{"formula": "melt-quenched amorphous InGaZnO4 (quench rate 270 K/ps)", "case": "O atom (bonded to 3 Ga; 3.72 Å from the defect) at interstitial H (charge -1; as a hydroxyl; nearest metals Ga at 2.3 Å, Ga at 2.6 Å, In at 2.9 Å, Ga at 2.9 Å and Zn at 3.0 Å)", "xc": "HSE06 on r2SCAN geometries", "remark": "such values missed their lab check; a learned potential made the glass; metals trap two of the electrons, and in HSE06 such forms are almost never as stable as charge +1; includes a lasting rearrangement of the glass", "C_Q(¹⁷O) [MHz]": 4.72}
{"formula": "beta-gallium oxide", "case": "As substituting for O (As_O), O site with Ga coordination number 3 and average bond distance 1.87 Å, supercell moment 1 μB for charge +2, 0 μB for charge +1, metastable atomic arrangement for charge +2", "xc": "DD-r2SCAN", "remark": "one charge is never the lowest (negative U); such barriers missed their lab check, and real ones can be far lower", "non-radiative electron-capture barrier by Marcus theory, starting from charge state +2 [eV]": 1.25}
{"formula": "oxygen interstitial near the heterointerface of an amorphous SiO2 film on amorphous InGaZnO4", "case": "0.4 Å into the amorphous InGaZnO4 from interface 2, bonded to 1 O + 1 Si at charge +1, bonded to 1 Si + 1 Zn at charge -2", "xc": "r2SCAN", "remark": "one site in one model; the glass itself may hold the carrier; the defect moves or rebonds away from this site; not converged with the cell's size; the same calculation in HSE06 missed its lab check", "ε(0/-2) − E_VBM, a-InGaZnO4 [eV]": 0.79}
{"formula": "O-doped InP (F-43m, 6.25% of P sites substituted, 1.2×10²¹ cm⁻³)", "case": "ordered doping with neutral centers, lattice parameters constrained to undoped r2SCAN+rVV10 values, excluding spin-orbit coupling", "xc": "LAK on r2SCAN geometries", "remark": "not checked against measurements; its carriers are neither clearly free nor bound; the conduction band edge is ill-defined", "doping-induced shift of the lowest level of the split conduction band edge [eV]": -1.096, "spectral weight (split conduction band edge, lowest level) [%]": 56, "ΔEC on doping, 2nd-lowest sublevel of the split edge [eV]": 0.743, "unfolded spectral weight of the second-lowest component of the split conduction band minimum [%]": 31, "shift ΔE of the third-lowest CBM-derived level upon doping [eV]": 1.322, "spectral weight of the third-lowest level into which the conduction band edge splits [%]": 9}
{"formula": "wz-AlN:Zn,Si with 8.33% Zn and 8.33% Si as percentages of all cation sites", "case": "(0001) film, +2% biaxial strain, one Al40Zn4Si4N48 SQS", "xc": "r2SCAN", "remark": "not checked against measurements", "lattice parameter a [angstrom]": 3.167, "lattice parameter c [angstrom]": 4.937}
{"formula": "a free-standing (110) film of 7 cation layers cut from rock salt (Fm-3m) MgO", "case": "bare", "xc": "r2SCAN+rVV10", "remark": "this method missed its lab check", "cation interlayer relaxation Δd_1,2 vs. bulk (counted from the surface inward, top and bottom averaged) [%]": -13.2, "cation interlayer relaxation Δd_2,3 vs. bulk (counted from the surface inward, top and bottom averaged) [%]": 6.0, "cation interlayer relaxation Δd_3,4 vs. bulk (counted from the surface inward, top and bottom averaged) [%]": -1.5}
{"formula": "gaseous Zr(NMe2)3(NiPr2)", "xc": "PBE0-D3(BJ)", "shortest Zr-N distance, centre to ligand [angstrom]": 2.047, "max. Zr-N bond length (central atom to ligand) [angstrom]": 2.054, "IAO charge on the central Zr [e]": 1.36, "central-atom Zr charge from Bader charge analysis [e]": 2.38}
{"formula": "molybdenum", "case": "Ni–vacancy pair moving on the Mo sublattice, path: the lowest for long-range travel", "xc": "PBEsol", "remark": "this method missed its lab check", "Em(ΔV/V0 = -1.5%, hydrostatic strain) [eV]": 1.126, "Em(ΔV/V0 = +1.5%, hydrostatic strain) [eV]": 1.158, "diffusion barrier with -2% equibiaxial strain applied in the (110) plane (most favourable orientation) [eV]": 1.034, "diffusion barrier with +2% equibiaxial strain applied in the (110) plane (most favourable orientation) [eV]": 1.051, "minimum hopping barrier among orientations at ε = -1% under uniaxial stress σ ∥ [100] [eV]": 1.121, "minimum hopping barrier among orientations at ε = +1% under uniaxial stress σ ∥ [100] [eV]": 1.127}
{"formula": "4H-silicon carbide", "sg": "P63mc, hexagonal", "case": "Cu substituting for Si (Cu_Si), 4H polytype, charge -1, spin 1, on the hexagonal site of Si, about C3v symmetry, nucleus: Cu with 4 C at 2.00 to 2.03 Å, part of the defect and with the most spin", "xc": "DD-PBE0 on HSE06 geometries", "remark": "not checked against measurements; not fully relaxed", "copper-63 quadrupolar coupling constant [MHz]": 72.7}
{"formula": "bare Ru(0001)", "case": "reaction CoCp(CO)2 → Co(C5H5)(CO)* + CO* (CoCp(CO)2 = dicarbonyl(cyclopentadienyl)cobalt) at a full inhibitor layer of acetylacetone (enol) (bound by Hacac → C5H7O2* + ½ H2; 2.5 per nm²), 1.57 nm² cell", "xc": "r2SCAN+rVV10", "remark": "not checked against measurements; the inhibitors move aside, over an unknown barrier", "reaction energy from the separated reactants to the adsorbed products [eV]": -1.86}
{"formula": "Mo5 cluster on Ir(111)", "case": "most stable configuration found, no reaction with the surface", "xc": "r2SCAN+rVV10", "remark": "this method missed its lab check", "cluster binding energy per atom vs. separated adatoms on the surface (positive = bound) [eV]": 0.34, "energy per atom relative to the bulk metal [eV]": 0.81, "cluster binding energy per atom with respect to atoms in vacuum (> 0 if bound) [eV]": 5.18, "energy cost of dividing into two surface-bound clusters with 3 and 2 atoms [eV]": 0.89}
{"formula": "SiICH3 on the Si-terminated (110) surface of Mo3Si", "xc": "optB88-vdW//rev-vdW-DF2", "remark": "the same calculation in rev-vdW-DF2 missed its lab check", "E_f (vs. CH4(g), SiH4(g), HI(g), H2(g)) [eV]": -1.76}
{"formula": "aqueous cleavage of the Ge-Ge bond of GeH3-GeH3 (a cluster model of germanium) by HF", "case": "extra explicit H2O: 3, etchant: 1 mol/L, pathway: direct, no adduct", "xc": "ωB97M-V/SMD//B3LYP-D4", "remark": "this method missed its lab check; the change with temperature is unreliable; ωB97M-V's barriers for Ge and SiGe are far above those from measured etch rates", "effective activation Gibbs energy at 80 °C (maximum rise above the lowest preceding minimum, reactants included) [kJ/mol]": 164.2, "log10 of the per-bond transition state theory rate in s⁻¹ at 80 °C in 1 M etchant": -11.4}
{"formula": "organosilicate glass (SiCOH) with 25% of its bridges as Si-CH2-Si (Si32C16O48H32 model)", "case": "reaction Si-C + NH3 → Si-NH2 + H-C of one molecule with one Si-C bond, for one representative 1.85 Å Si–C bond, attacked Si coordinated by 2 O and 2 C, leaving C by 2 H and 2 Si, at 110°, 110° and 111° to the breaking bond", "xc": "r2SCAN+rVV10", "remark": "barely checked against measurements; the glass is a bond-switching model; probably about 0.2 eV too low, to judge by coupled cluster on molecules", "E(TS) − E(free molecule) − E(empty glass) [eV]": 2.13, "barrier to reaction from the molecule's energetically most favourable state beside the bond [eV]": 2.65}
{"formula": "B-doped zinc-blende Al0.67Sc0.33N (16.7% of cations replaced)", "case": "zero stress, one Al24Sc16B8N48 special quasirandom structure (SQS)", "xc": "r2SCAN+rVV10", "mean Bader charge on Al atoms [e]": 2.48, "mean Bader charge on Sc atoms [e]": 1.88, "mean Bader charge on B atoms [e]": 2.23, "mean Bader charge on N atoms [e]": -2.24}
{"formula": "a-In-Ga-O (cation ratio In:Ga = 2:1)", "case": "O atom (bonded to 3 In and 1 Ga; 2.72 Å from the defect) at an O vacancy holding two H (charge 0; as two H on metals; the missing O was bonded to 4 In; nearest metals In at 2.1 Å, In at 2.2 Å, In at 2.6 Å, In at 2.6 Å and In at 3.5 Å)", "xc": "LAK on r2SCAN geometries", "remark": "such values missed their lab check; a learned potential made the glass", "C_Q(¹⁷O) [MHz]": -1.94}
{"formula": "aluminum nitride", "case": "P at an interstitial site (P_i), defects of charge -1 at 1×10²⁰ cm⁻³, no scattering by free electrons or holes, mean over crystal directions", "xc": "PBEsol (partly with r2SCAN force constants) + T-matrix and Boltzmann transport", "remark": "the same calculation in r2SCAN missed its lab check on dopants that give free carriers; the defect's scattering is probably a little low", "phonon thermal conductivity degradation (T = 300 K) [%]": 74, "300 K thermal resistivity rise due to defects [m K/kW]": 9.1}
{"formula": "RhCp(CO) adsorbed on Rh(111)", "xc": "r2SCAN+rVV10//rev-vdW-DF2", "remark": "the same calculation in rev-vdW-DF2 missed its lab check; the slab's lower magnetic state isn't used", "formation energy w.r.t. Rh(s) + CH4(g) + H2O(g) + H2(g) [eV]": 6.28}
{"formula": "wz-AlN:Mg,Ta with 16.7% Mg and 8.33% Ta as percentages of all cation sites", "case": "film orientation (0001), -1% biaxial strain, single quasi-random Al36Mg8Ta4N48 supercell, lowest unconstrained path located for switching 48 formula units", "xc": "LDA", "remark": "not checked against measurements", "barrier height for polarization switching [meV per formula unit]": 86.4}
{"formula": "gas-phase reaction GeCl3(NMe2) → GeHCl3 + MeN=CH2", "xc": "transition-state theory on ωB97M(2)//PBE0-D3(BJ)", "remark": "not checked against measurements", "log10 of the high-pressure-limit rate constant in s⁻¹ at 200 °C": -21.6, "log10 of the high-pressure-limit rate constant in s⁻¹ at 300 °C": -15.5, "log10 of the high-pressure-limit rate constant in s⁻¹ at 400 °C": -11.2}
{"formula": "an isolated pair of neutral Al and P atoms", "case": "lowest electronic state found", "xc": "scalar-relativistic r2SCAN", "energy separation of the two lowest-lying electronic configurations found at an internuclear distance of 0.125 Å [eV]": 0.86, "energy separation of the two lowest-lying electronic configurations found at an internuclear distance of 0.3 Å [eV]": 0.58, "energy separation of the two lowest-lying electronic configurations found at an internuclear distance of 0.35 Å [eV]": 0.91, "energy separation of the two lowest-lying electronic configurations found at an internuclear distance of 0.4 Å [eV]": 0.01, "energy separation of the two lowest-lying electronic configurations found at an internuclear distance of 0.45 Å [eV]": 0.27, "energy separation of the two lowest-lying electronic configurations found at an internuclear distance of 1.6 Å [eV]": 0.97}
{"formula": "monoclinic HfO2(-111) hydroxylated to 2.3 bridged and 2.3 terminal OH groups/nm²", "case": "C atom (bonded to 2 H, C and Al; C-C 1.54 Å, C-Al 2.01 Å) of intact adsorbed AlEt3, surface concentration Γ = 0.76 nm⁻²", "xc": "HSE06 ΔSCF on r2SCAN+rVV10 geometries", "remark": "its lab check passed, but had no case like this; a bond of the surface opens", "C 1s binding energy (referenced to the vacuum level of the adsorbate-free surface, calibrated to one measured line) [eV]": 288.18}
{"formula": "MgAl2", "sg": "I41/amd, tetragonal", "xc": "PBEsol + Boltzmann transport", "remark": "the same calculation in r2SCAN missed its lab check", "electron mean free path in the a direction at 295 K, as the ρλ product over the electron-phonon resistivity [nm]": 13.1, "phonon-limited electron mean free path at 295 K along the c axis, calculated as ρλ divided by the phonon-limited resistivity [nm]": 12.7, "a-axis electron mean free path at 295 K (current-weighted average) [nm]": 13.8, "current-weighted electron MFP along c at 295 K [nm]": 13.6}
{"formula": "gas-phase dissociative electron attachment e⁻ + GeMeCl3 → GeMeCl2 + Cl⁻", "xc": "ωB97M-V//ωB97X-D3(BJ)", "remark": "not checked against measurements", "thermodynamic threshold energy at 0 K [eV]": 0.43}